Computed values

HISS run on Nb5AlSn2 (space group I4/mcm), (101) surface, 9.2 Å thin film (remark: doubtful: it includes the strain energy of another functional's geometry) finished: surface energy = 2.0 J/m2
HSE06 run on RbK2H2F (space group I4/mmm), (001) surface, 8.4 Å film finished: surface energy = 0.1 J/m2
EAM (force field) run on Zr8Cu (space group I4/mmm), (100) surface, 18.9 Å film finished: surface energy = 1.5 J/m2
HSE06 run on Ti3VO8 (space group Immm), (001) surface, 9.7 Å film (remark: doubtful: it includes the strain energy of another functional's geometry) finished: surface energy = 0.7 J/m2
GGA-PBEsol run on Au3Cu2Ge (space group P4/mmm), (110) surface, 8.8 Å thin film finished: surface energy = 1.0 J/m2
r2SCAN+D3(BJ) run on Ti2NAs (space group R3m), (11-20) surface, 9.4 Å thin film finished: surface energy = 2.3 J/m2
SevenNet-0 (machine-learned potential) run on Mn6Co5Ni (space group Immm), (001) surface, 18.0 Å thin film finished: surface energy = 1.3 J/m2
HSE06 run on IrRhNi2Al4 (space group P4/mmm), (110) surface, 4.1 Å film (remark: doubtful: it includes the strain energy of another functional's geometry) finished: surface energy = 2.0 J/m2
GGA-PBEsol run on CdHgSeTe (space group R3m), (11-20) surface, 6.7 Å film finished: surface energy = 0.2 J/m2
optB88-vdW run on Pd2Au8Ag (space group C2/m), (110) surface, 7.8 Å thin film (remark: doubtful: it includes the strain energy of another functional's geometry) finished: surface energy = 1.5 J/m2
PET-OMAD-S (machine-learned potential) run on Ca2RhAl (space group R3m), (11-20) surface, 4.2 Å thin film finished: surface energy = 0.8 J/m2
PET-OMat-S (machine-learned potential) run on La6RhCo2 (space group P-31m), (11-20) surface, 13.9 Å film finished: surface energy = 0.7 J/m2
r²SCAN run on Hf3TiIn (space group Cmcm), (110) surface, 8.1 Å thin film finished: surface energy = 1.9 J/m2
HSE06 run on BaYZn2Ge2 (space group P-3m1), (11-20) surface, 8.5 Å thin film (remark: doubtful: it includes the strain energy of another functional's geometry) finished: surface energy = 0.9 J/m2
GGA-PBEsol run on BaZnAlSi2 (space group I-4m2), (100) surface, 4.4 Å thin film finished: surface energy = 0.8 J/m2
PET-OMAD-S (machine-learned potential) run on RhAg8 (space group I4/mmm), (001) surface, 4.1 Å thin film finished: surface energy = 1.3 J/m2